Formula; Space group; System; Functional; Result; measured
trigonal SrBeSbH; P3m1; -; HSE06; "computed Eg^dir 2.76 eV; computed band gap in the presence of spin-orbit coupling 1.76 eV"; -
orthorhombic CdBe2Se3; Fdd2; -; HSE06; "computed Eg^dir 3.36 eV; computed band gap in the presence of spin-orbit coupling 3.25 eV; mass density 4.99 g cm⁻³; energy relative to the most stable decomposition products 58 meV per atom"; -
triclinic Ga2GeO5; P-1; -; HSE06; computed Eg^dir 4.70 eV; -
rhombohedral lithium nitrate (LiNO3); R-3c; ISPIN = 1; r2SCANh; "computed Eg^dir 5.17 eV; mass density 2.44 g cm⁻³"; LiNO3 (hexagonal, R-3c): density 2.38 g/cm³